DFT results

| crystal | system | functional | internuclear distance of the Ge–F bond [Å] | Ge–OH distance [Å] | shortest Ge–O(water) distance [Å] | longest Ge–O(H2O) bond [Å] |
|---|---|---|---|---|---|---|
| aqueous [GeF(OH)(H2O)2] | seesaw, singlet | B3LYP-D4/C-PCM with no outer waters | 1.852 | 1.861 | 2.470 | 2.491 |